Simulation summary

When Ca3SnSe4 (space group No. 123) is calculated with r2SCAN, the modulus of elasticity in shear is 33 GPa and the Young's modulus is 81 GPa.
When GaSiO3 (space group No. 162) is calculated with a thermal average over PBEsol's bands (fitted to HSE06's), the electron conductivity effective mass (HSE06) is 0.395 mₑ.
When scheelite-type BiAsO4 is calculated with r2SCAN, the a-axis lattice thermal conductivity at 300 K (r2SCAN, phonon BTE) is 2.89 W/m·K, the lattice thermal cond. κ_latt ∥ b (T = 300 K, r2SCAN, Boltzmann eq.) is 2.89 W/m·K, the lattice thermal conductivity along [001] at 300 K obtained by solving the BTE with r2SCAN force constants is 2.00 W/m·K, the phonon MFP at 50% of cumulative κL at 300 K from the Boltzmann transport equation with r2SCAN is 5.2 nm, the average LTC at 300 K excluding isotope scattering, from r2SCAN Boltzmann transport calculations is 2.60 W/m·K and the Γ_4ph/Γ_total of heat-carrying phonons at 300 K (r2SCAN, BTE) is 10.2 %.
When Sc3MgRh2 (space group No. 123) is calculated with linear response in r2SCAN, the electron-phonon coupling constant λ is 0.18.